Simulation summary

(101)-oriented α-cristobalite SiO2 capped with 4.9 Cl atoms per nm² of surface, (dimethylamino)trimethylsilane adsorbed, 1.63 nm² surface unit cell
functional: rev-vdW-DF2//r2SCAN+rVV10
remark: not checked against measurements
adsorption energy for molecular (undissociated) adsorption, negative if favourable: -0.38 eV

clean (110) surface of molybdenum, (cyclopentadienyl)trimethoxohafnium adsorbed, 1.12 nm² surface unit cell
functional: RPBE//r2SCAN+rVV10
remark: not checked against measurements
adsorption energy for molecular (undissociated) adsorption, negative if favourable: -0.40 eV